First-principles data

With r2SCAN+rVV10 with HSE06 band edges, we obtain for orthorhombic La4O4Se3 (100) on top of orthorhombic CsO (011) a valence offset (film less substrate) of -0.63 eV and a conduction offset (film less substrate) of -1.63 eV.
With r2SCAN+rVV10 with HSE06 band edges, we obtain for monoclinic Ta2O5 (111) on top of trigonal Ho2O2Se (0001) (remark: 4f levels left out) a valence offset (film less substrate) of -2.78 eV and a conduction offset (film less substrate) of -1.06 eV.
With r2SCAN+rVV10 with HSE06 band edges, we obtain for cubic GaN (110) on top of trigonal Hf2N2S (0001) a valence offset (film less substrate) of -0.95 eV and a conduction offset (film less substrate) of 0.30 eV.
Calculations on trigonal La2O3 (0001) on top of trigonal CaCd2As2 (0001) with r2SCAN+rVV10 with HSE06 band edges yield a valence offset (film less substrate) of -3.13 eV and a conduction offset (film less substrate) of 1.23 eV.
With r2SCAN+rVV10 with HSE06 band edges, we obtain for I-42d ZnSiAs2(100) on I-42d ZnGeP2(100), fit 3 (remark: not checked against measurements) a valence offset (film less substrate) of 0.27 eV and a conduction offset (film less substrate) of 0.09 eV.
Calculations on I-43d Th3P4(110) on F-43m AlSb(110) with r2SCAN+rVV10 with HSE06 band edges yield a valence offset (film less substrate) of -0.40 eV and a conduction offset (film less substrate) of -1.41 eV.
With r2SCAN+rVV10 with HSE06 band edges, we obtain for orthorhombic Ba3P4 (110) on top of tetragonal PrOCl (001) (remark: 4f levels left out) a valence offset (film less substrate) of 3.73 eV and a conduction offset (film less substrate) of -1.09 eV.
Calculations on Fm-3m HfO2(111) on I41/amd YPO4(100) with r2SCAN+rVV10 with HSE06 band edges yield a valence offset (film less substrate) of 0.40 eV and a conduction offset (film less substrate) of -2.04 eV.